Crystal; Space group; Functional; Remark; Result; expt.
CsEuGeS4; P21; r2SCAN+rVV10; -; bulk modulus 24 GPa; -
NiNbN2; C2/m; r2SCAN+rVV10; the magnetic order is undecided; magnetic moment 0.2 μB/atom; -
Cs2AgAuCl6; P4/mmm; HSE06 hybrid DFT; -; theoretical band gap 0.0 eV; -
Ni7Ga9; R3; DFT (PBE); -; volume 13 Å³/atom; -
AgSrBiTe3; Cmcm; r2SCAN+rVV10; -; bulk modulus 41 GPa; -
Ba2CrSbO6; R3m; r2SCAN meta-GGA; -; "density 6.52 g/cm³; energy above competing phases -17 meV/atom; cohesive energy 5.22 eV/atom"; -
SbF3; P63; r2SCAN+D3; -; formation energy -2.5 eV/atom; SbF3 (orthorhombic, Ama2): formation enthalpy = -915.5 kJ/mol, or -2.372 eV/atom (298 K)
LuTiSi; P4/nmm; DFT (PBE); -; "density 7.11 g/cm³; energy above competing phases -8 meV/atom; cohesive energy 5.34 eV/atom; states at Fermi level 0.82 per eV per atom"; -
Ba5Fe2Po2O6; I4/mmm; r2SCAN meta-GGA; -; formation energy -2.2 eV/atom; -
Ba3SiO3; Cmcm; r2SCAN meta-GGA; -; electronic permittivity by r2SCAN 6.62; -
Ni2In-type barium fluoride; -; r2SCAN meta-GGA; -; magnetic moment 0.0 μB/atom; -
KCo3CrS5; R3m; r2SCAN meta-GGA; -; "density 3.76 g/cm³; energy above competing phases 20 meV/atom; cohesive energy 4.12 eV/atom"; -